{"compound": "NbMo₄ intermetallic", "space_group": "R-3m", "method": "PET-OMAD-S (machine-learned potential)", "cell volume per atom [A^3/atom]": 16}
{"compound": "SnGe₂SiO₈", "space_group": "P2/m", "system": "under biaxial strain of -0.5% in the (001) plane", "method": "PBE+D3(BJ)", "calculated E_g^dir [eV]": 1.656}